DFT results

1. N at the Σ = 9 (114)[1-10] symmetric tilt grain boundary in bcc Mo, interstitial dopant, areal concentration 1.19×10¹⁸ m⁻²: r2SCAN + Landauer transport (remark: this method missed its lab check on pure metals' clean boundaries) impurity-induced excess boundary resistance (resistance × area) 0.003 fΩ m², ASR (area-specific resistance) 0.894 fΩ m², average probability of electron reflection 52.4 %, Landauer conductance divided by cross-sectional area 0.5857 ×10¹⁵ S/m²
2. Si at the Σ3 (112)[1-10] symmetric tilt grain boundary in fcc Cu, substituting for Cu, 1.6 solute atoms per nm²: LAK + Landauer transport (remark: the same calculation in r2SCAN missed its lab check on pure metals' clean boundaries; may not be converged) impurity-induced excess boundary resistance (resistance × area) 0.092 fΩ m², ASR (area-specific resistance) 0.201 fΩ m², average probability of electron reflection 18.4 %, Landauer conductance divided by cross-sectional area 0.9175 ×10¹⁵ S/m²
3. Ti at the (11-21)[1-100] symmetric tilt grain boundary in hcp Ru, substituting for Ru, 2.39 solute atoms per nm²: PBEsol + Landauer transport (remark: the same calculation in r2SCAN missed its lab check on pure metals' clean boundaries; may not be converged) impurity-induced excess boundary resistance (resistance × area) 0.113 fΩ m², ASR (area-specific resistance) 0.511 fΩ m², average probability of electron reflection 44.3 %, Landauer conductance divided by cross-sectional area 0.8683 ×10¹⁵ S/m²
4. Sc at the Σ5 (210)[001] symmetric tilt grain boundary in fcc Rh, on Rh sites, solute coverage 6.19 atoms/nm²: LAK + Landauer transport (remark: the same calculation in r2SCAN missed its lab check on pure metals' clean boundaries; may not be converged) impurity-induced excess boundary resistance (resistance × area) 0.382 fΩ m², ASR (area-specific resistance) 0.684 fΩ m², average probability of electron reflection 61.9 %, Landauer conductance divided by cross-sectional area 0.9054 ×10¹⁵ S/m²
5. Ru substituting for Al at the Σ7 (321)[-111] symmetric tilt grain boundary in CsCl-type RuAl, 3.0 solute atoms per nm²: r2SCAN + Landauer transport (remark: this method missed its lab check on pure metals' clean boundaries; may not be converged) impurity-induced excess boundary resistance (resistance × area) 0.23 fΩ m², ASR (area-specific resistance) 1.35 fΩ m², average probability of electron reflection 64.8 %, Landauer conductance divided by cross-sectional area 0.4815 ×10¹⁵ S/m²
6. C54 TiSi2 (101) twin boundary with interstitial boron, 1.24 solute atoms nm⁻², cell setting with a shortest and c longest: PBEsol + Landauer transport (remark: the same calculation in r2SCAN missed its lab check on pure metals' clean boundaries; the solute hardly binds there; the solute's site lies off the boundary plane; may not be converged) impurity-induced excess boundary resistance (resistance × area) 0.338 fΩ m², ASR (area-specific resistance) 1.31 fΩ m², average probability of electron reflection 45.7 %, Landauer conductance divided by cross-sectional area 0.3492 ×10¹⁵ S/m²
7. Sn at the Σ5 (210)[001] symmetric tilt grain boundary in fcc Ir, on Ir sites, solute coverage 3.03 atoms/nm²: r2SCAN + Landauer transport (remark: this method missed its lab check on pure metals' clean boundaries; may not be converged) impurity-induced excess boundary resistance (resistance × area) 0.181 fΩ m², ASR (area-specific resistance) 0.637 fΩ m², average probability of electron reflection 56.6 %, Landauer conductance divided by cross-sectional area 0.8890 ×10¹⁵ S/m²
8. CsCl-type NiAl Σ3 (112)[1-10] symmetric tilt boundary with Co replacing Al, areal solute density 4.98 atoms/nm²: r2SCAN + Landauer transport (remark: this method missed its lab check on pure metals' clean boundaries; the solute changed the boundary's structure; the functionals differ widely on the added resistance; what a magnetic solute adds depends strongly on the functional; the functionals differ on the solute's moment; may not be converged) impurity-induced excess boundary resistance (resistance × area) 0.197 fΩ m², ASR (area-specific resistance) 0.487 fΩ m², average probability of electron reflection 33.8 %, Landauer conductance divided by cross-sectional area 0.6931 ×10¹⁵ S/m²
9. Al substituting for Co at the Σ11 (113)[1-10] symmetric tilt grain boundary in fluorite CoSi2, areal solute density 1.07 atoms/nm²: PBEsol + Landauer transport (remark: the same calculation in r2SCAN missed its lab check on pure metals' clean boundaries; may not be converged) impurity-induced excess boundary resistance (resistance × area) 0.31 fΩ m², ASR (area-specific resistance) 2.18 fΩ m², average probability of electron reflection 63.9 %, Landauer conductance divided by cross-sectional area 0.2925 ×10¹⁵ S/m²